Simulation summary

DFT-HSE06 run on B4NP2As [P3m1, No. 156] finished: calculated smallest direct gap = 0.928 eV
LAK run on CuGaC4N4 [P-43m, No. 215] finished: calculated smallest direct gap = 3.298 eV
HSE06+D3 run on C2Cl4N3P [Cmcm, No. 63], -2% strain applied along the [001] axis finished: calculated smallest direct gap = 4.972 eV, hole mass (harmonic mean over directions) = 1.920 m_e, energy relative to the unstrained cell = 0.717 meV/atom, uniaxial stress, positive in tension = -0.448 GPa
DFT-PBEsol run on CsIn3 [I-4m2, No. 119], uniaxially strained by -1.5% along [001], zero transverse strain (remark: doubtful: the gap is so narrow that the bands may be crossed or inverted) finished: calculated smallest direct gap = 0.267 eV
TPSSh run on Nb2Rh2AlSb [I-42d, No. 122] finished: calculated smallest direct gap = 0.705 eV
DFT-r2SCAN run on KAsN2 [Fd-3m] finished: calculated smallest direct gap = 0.977 eV
DFT-HSE06 run on orthorhombic BeSiN2, -0.5% equibiaxial strain in (010) finished: calculated smallest direct gap = 6.695 eV, hole mass (harmonic mean over directions) = 0.724 m_e, energy relative to the unstrained cell = 0.794 meV/atom, mean in-plane stress, positive in tension = -2.896 GPa
DFT-HSE06 run on O3-NaScO2 [R-3m], +4.5% shear strain between [0001] and [1-100] finished: calculated smallest direct gap = 6.554 eV, median energy of the optical transitions = 10.39 eV, energy relative to the unstrained cell = 3.925 meV/atom, shear stress = 2.429 GPa
DFT-HSE06 run on AgAlSiSe4 [I-4, No. 82] finished: calculated smallest direct gap = 3.236 eV, hole mass (harmonic mean over directions) = 0.864 m_e
HSE06+D3(BJ) run on Hf2Ti2SnS10 [C2/m], +2.4% biaxial strain in the (100) plane finished: calculated smallest direct gap = 1.570 eV
DD-PBE0 run on TlSrF3 [Pm-3m, No. 221], at the lattice parameters of TlYbF3 finished: calculated smallest direct gap = 7.182 eV, median energy of the optical transitions = 11.80 eV
DD-RSH-CAM run on H-type La2Si2O7 [P-1, No. 2], -0.75% strain applied along the [010] axis finished: calculated smallest direct gap = 8.643 eV
DFT-HSE06 run on Zn2CuGaSe4 [Amm2, No. 38] finished: calculated smallest direct gap = 0.188 eV
N12-SX run on ZnGeSe3 [R-3, No. 148] finished: calculated smallest direct gap = 0.844 eV
GW (G0W0 from HSE06) run on W3S2Se2Te2 [P3m1, No. 156], 0.5 GPa (remark: doubtful: the step to a band edge, which was taken from another method's bands, may not hold here) finished: calculated smallest direct gap = 2.156 eV
optB88-vdW run on K2CdZnF6 [Fm-3m, No. 225] finished: calculated smallest direct gap = 3.514 eV
HSEsol run on AgCd2InSe4 [Cm, No. 8] finished: calculated smallest direct gap = 0.611 eV
DD-r2SCANH run on C17H10N5O8Te4 [P-1] (remark: doubtful: the k-mesh, or the interpolation on it, may be too coarse) finished: calculated smallest direct gap = 1.389 eV
DD-r2SCANH run on NaLaZr2O6 [R3, No. 146] finished: calculated smallest direct gap = 6.436 eV
HISS+SOC run on C16H12N2O8PtS4 [P-1, No. 2] finished: calculated smallest direct gap = 2.413 eV
DSH run on ScSeF [C2/m, No. 12], at the lattice parameters of InSeF finished: calculated smallest direct gap = 4.394 eV
DFT (LDA) run on Zr4Rh4SbAs3 [P-43m], -2.25% uniaxial strain along [001] finished: calculated smallest direct gap = 1.242 eV
DD-PBE0 run on Yb2O2S [P-3m1, No. 164], 12 GPa (remark: 4f levels left out) finished: calculated smallest direct gap = 4.700 eV
DD-RSH-CAM run on Ta3NbO10 [P1, No. 1], +3% strain applied along the [100] axis finished: calculated smallest direct gap = 5.331 eV